| Formula | Space group | Theory | V/N [Å^3/atom] |
|---|---|---|---|
| PbGd2Te4 | P2/m | r²SCAN+rVV10 | 36 |
| RbTlO2 | R-3m | hybrid DFT (HSE06) | 17 |
| Th2Fe15Al2 | R-3m | DFT (r2SCAN) | 14 |
| MgMn2Cl6 | C2/m | r²SCAN+rVV10 | 22 |